First-principles data

When a neutral S atom interacting with a neutral Sr atom in vacuum (lowest-energy state found, with respect to the isolated atoms) is calculated with scalar-relativistic LDA (remark: not checked against measurements), the interaction energy (1.8 Å apart) is 1.151 eV, the interaction energy (2 Å apart) is -2.534 eV and the interaction energy (2.2 Å apart) is -4.086 eV.

When the reaction Ni(CH3CN)* + 2 Cl* → Ni vacancy + NiCl2(CH3CN)(g) at a top Ni atom (originally bonded to 5 Cl) on NiCl2(10-14) surface (surface unit cell of 1.44 nm²) is calculated with HSE06-D3(BJ)//r2SCAN+rVV10 (remark: not checked against measurements), the desorption energy of the etch product is 3.15 eV.

We ran r²SCAN on intergranular diffusion of Ni along the Σ9 (221)[1-10] symmetric tilt boundary in fcc Ag (remark: this method missed its lab check; may depend on the cell's width) and found that its energy of the pair of substitutional Ni and a vacancy on Ag sites above the most stable state of Ni there is 0.48 eV.

We ran RPBE ΔSCF on r2SCAN+rVV10 geometries on a W atom (in F5W; bonded to 5 F, and to Ni of the surface) of reacted WF6 (split into F5W (on Al and Ni) and F (on Al)) on bare NiAl(110) (coverage 1.08 per nm²) (remark: its lab check passed, but had no case like this; its calibration, in a metal, may not carry over; other products may be lower; less sure for a transition metal in a compound) and found that its core-level W 4f7/2 binding energy (from the Fermi level, calibrated to one measured line) is 33.44 eV.

We ran optB88-vdW//rev-vdW-DF2 on CHC adsorbed on the Rh(211) surface precovered with 5.6 × 10^14 O atoms/cm² (1.07 nm² surface supercell) (remark: the same calculation in rev-vdW-DF2 missed its lab check on clean surfaces; the search may have missed a lower arrangement of the layer) and found that its formation energy (against CH4(g) and H2(g)) is 2.20 eV and its change in adsorption energy from the clean surface (positive if weaker) is 0.60 eV.

We ran r2SCAN+rVV10 on a Ga dangling bond back-bonded to three N atoms near the interface of Si3N4 on the polar faces of GaN (0.6 Å into the GaN from interface 1, the Ga face, (0001), of GaN against Si3N4, total charge 0, reaction: Ga-H + HF → Ga-F + H2) (remark: one path at one site in one model; not checked against measurements) and found that its reaction energy (final less initial state) is -0.88 eV.

We ran r2SCAN ΔSCF on r2SCAN+rVV10 geometries on an I atom (in HfI3; bonded to Hf) of the adsorbed product of the step O-H* + HfI4 → O-HfI3* + HI on hydroxylated monoclinic HfO2(-111), with 2.3 terminal OH and 2.3 bridging OH per nm² (coverage 0.76 per nm²) (remark: its lab check passed, but had no case like this; the product may have lower forms) and found that its core-level I 3d5/2 binding energy (from the vacuum level of the adsorbate-free surface, calibrated to one measured line) is 624.05 eV.

When an O atom (neighbours Ga at 1.87 Å (which has 4 O), Zn at 1.99 Å (4 O), In at 2.04 Å (5 O)) in a-InGaZnO4 model prepared by cooling at 3 K/ps (no defects, quench #2) is calculated with LAK ΔSCF on r2SCAN geometries (remark: not checked against measurements; a learned potential made the glass), the core-level O 1s binding-energy shift (relative to its element's mean in the defect-free film) is 0.18 eV.

We ran HSE06+rVV10 on r2SCAN+rVV10 geometries on one Mg atom on free-standing monolayer h-BN with a four-atom hole (one N and its three neighbours) whose 6 rim atoms each carry one H (where it lands, in a periodic sheet of 74 atoms) and found that its highest filled level relative to the vacuum (on the atom's side) is -5.17 eV and its lowest empty level relative to the vacuum (on the atom's side) is -1.58 eV.

When the loss of one H atom from adsorbed CH3CHCHC to the Al/Rh-terminated RhAl(110) surface, leaving CH2CHCHC* and H* is calculated with RPBE//rev-vdW-DF2 (remark: the barrier may be far too high, as the path may not begin at the reactant's lowest pose), the activation barrier from the adsorbed reactant is 0.89 eV.

We ran transition-state theory on optB88-vdW//r2SCAN+rVV10 on the reaction O-H* + MoO2Cl2 → O-MoO2Cl* + HCl at a full inhibitor layer of acetic acid (bound by AcOH + OH* → C2H3O2* + H2O; 5.4 per nm²), less one molecule per cell, on amorphous Al2O3 surface with an OH density of 7.2 nm⁻² (cell footprint 1.11 nm², gas pressure set to 10 Pa) (remark: not checked against measurements; one patch of a glass that a learned potential made; the reference layer relaxed to a lower form; the slab has a lower form; with estimated vibrations) and found that its log10 of the net rate per site in s⁻¹, ignoring competing reactions (250 °C) is -2.3, its log10 of the net rate per site in s⁻¹, ignoring competing reactions (400 °C) is -2.0 and its log10 of the net rate per site in s⁻¹, ignoring competing reactions (550 °C) is -1.7.

We ran r2SCAN+rVV10 on SiMe2(NMe2)2 adsorbed on Ru(0001), with a full layer of H in fcc hollows (not dissociated, surface concentration 0.99E14 cm-2) (remark: not checked against measurements; at best metastable, as a reacted form is lower in r2SCAN+rVV10) and found that its adsorption energy (negative if bound) is -0.74 eV.

We ran r²SCAN on an O atom (bonded to 2 In and 2 Zn; 2.65 Å from the defect) at an O vacancy holding one H (charge -1; as H on metal; the missing O was bonded to 1 In, 1 Ga and 2 Zn; nearest metals In at 1.9 Å, Ga at 1.9 Å, Zn at 2.4 Å, Zn at 2.4 Å and Zn at 3.4 Å) in amorphous In-Ga-Zn oxide (In:Ga:Zn = 2:1:3) (remark: not checked against measurements; a learned potential made the glass; it may ionize in a larger cell; metals trap two of the electrons, and in HSE06 such forms are almost never as stable as charge +1; without the cell's charged background, about 0.2 eV higher per unit of positive charge; with the core hole its sign may differ) and found that its initial-state O 1s binding-energy shift (relative to its element's mean in the defect-free film) is -0.16 eV and its initial-state O 1s binding-energy shift (relative to the same atom without the defect) is 0.16 eV.

We ran r²SCAN on an O atom (bonded to 1 In and 3 Zn; 3.17 Å from the defect) at interstitial H (charge -1; as a hydroxyl; nearest metals In at 2.3 Å, Zn at 2.4 Å, Zn at 2.6 Å, In at 2.7 Å and Zn at 2.7 Å) in amorphous In-Zn oxide (In:Zn = 1:3) (remark: such values missed their lab check; a learned potential made the glass; it may ionize in a larger cell; metals trap two of the electrons, and in HSE06 such forms are almost never as stable as charge +1) and found that its quadrupole coupling C_Q of ¹⁷O is 1.49 MHz and its field-gradient asymmetry η is 0.56.

When gaseous Cu4(C3H9O3P)4(O2CCF3)4 in the saturated vapor over solid Cu4(C3H9O3P)4(O2CCF3)4 (C3H9O3P has SMILES COP(OC)OC) (molecular crystal in P-1 with Z = 2 in the primitive cell, ordered approximant of a disordered structure) is calculated with r2SCAN-D4//rev-vdW-DF2 (remark: the same calculation in rev-vdW-DF2 missed its lab check on differences between like compounds; melting and decomposition are ignored; this method overstates metal-organics' vapor pressures, on average over tenfold; a very soft mode may overstate the entropy and pressure), the mole fraction (at the temperature where the vapor pressure is 1 Torr) is 0.20.

When the CH3CH* fragmentation step giving CH3* + CH* on an Ir(111) slab is calculated with optB88-vdW//rev-vdW-DF2 (remark: not checked against measurements), the reaction energy (each species adsorbed separately) is -0.44 eV.

We ran HSE06 on an O vacancy with added 2 F near the interface of amorphous Al2O3 on amorphous InGaZnO4 (1.5 Å into the amorphous InGaZnO4 from interface 1) (remark: one site in one model; the carrier is trapped on other atoms nearby; not checked against measurements) and found that its binding energy (positive if bound) relative to 2 free F atoms (charge 0 before and after) is 9.47 eV.

When N(i) in 4H-SiC (4H polytype, neutral, 1 unpaired electron) is calculated with GGA-PBEsol (remark: from a small supercell, whose images affect the defect strongly), the on-site force constant of N (softest direction) is 4.3 eV/Å², the on-site force constant of N (intermediate direction) is 42.1 eV/Å² and the on-site force constant of N (stiffest direction) is 50.3 eV/Å².

We ran GGA-PBEsol on Si,C-codoped wurtzite AlN with 2.08% of the cation sites occupied by Si and 2.08% of the anion sites by C (fully relaxed, single Al47SiCN47 SQS, single domain) (remark: not checked against measurements) and found that its elastic constant C11 is 379 GPa, its elastic constant C12 is 136 GPa, its elastic constant C13 is 106 GPa, its elastic constant C33 is 354 GPa and its elastic constant C44 is 111 GPa.

We ran LAK on r2SCAN geometries on an O atom (neighbours Zn at 2.02 Å (which has 4 O), In at 2.09 Å (6 O), Zn at 2.09 Å (5 O), In at 2.16 Å (5 O); 2.66 Å from the defect) at interstitial H (charge 0; as H on metal; nearest metals Zn at 1.7 Å, In at 2.1 Å, Zn at 3.0 Å, Zn at 3.3 Å and In at 3.4 Å) in amorphous In-Zn-O with In:Zn = 2:1 (remark: a learned potential made the glass; the structure isn't a minimum in HSE06; this form is never the stable one in HSE06) and found that its isotropic ¹⁷O hyperfine coupling is -18.0 MHz, its principal ¹⁷O hyperfine value (smallest in size) is -5.3 MHz, its principal ¹⁷O hyperfine value (middle in size) is -5.5 MHz and its principal ¹⁷O hyperfine value (largest in size) is -43.3 MHz.

When Na(Li) in ferroelectric LiTaO3 is calculated with r²SCAN (remark: this charge state isn't settled), the local moment on the Na atom (charge +3, in its PAW sphere) is 0.00 μB.

We ran RPBE on r2SCAN geometries on Pd on Si's site in TiSi2 [Fddd] (remark: not checked against measurements) and found that its solution energy (against bulk Pd and bulk Si) is 1.03 eV.

We ran r2SCAN+rVV10 on gallium adatom on freestanding polycrystalline-type graphene with a 21.8° tilt grain boundary of pentagon-heptagon (5-7) dislocations (remark: this method missed its lab check) and found that its binding energy (at its deepest site, against the free atom, positive if bound) is 1.67 eV, its energy relative to the free atom (at the transition state for passing through) is 5.54 eV, its energy relative to bulk Ga (at its deepest site) is 1.36 eV, its energy relative to bulk Ga (at the transition state for passing through) is 8.57 eV, its energy relative to an adatom on the pristine sheet (at its deepest site) is -0.69 eV and its energy relative to an adatom on the pristine sheet (at the transition state for passing through) is 6.52 eV.

We ran optB86b-vdW on r2SCAN geometries on Ga(Al) in CuAl2 intermetallic [I4/mcm] (remark: not checked against measurements) and found that its solution energy (against bulk Ga and bulk Al) is 0.17 eV.